First-principles data

Crystal & Symmetry & Functional & Result \\
\hline
monoclinic BaSrMg2Se4 & Cm & r²SCAN+rVV10 & density 4.36 g/cm³; cohesive energy 4.21 eV per atom \\
triclinic Cr2SeS2 & P-1 & hybrid DFT (HSE06) & calculated min. direct gap 0.98 eV \\
tetragonal LuThRh8B8 & P-4m2 & PBEsol, at 300 K with vibrations & finite-temperature volume V at 300 K (DFT-PBEsol, vibrations included) 11.68 Å³ per atom \\
monoclinic W2TcAsSe5 & Cm & hybrid DFT (HSE06) & calculated min. direct gap 1.59 eV \\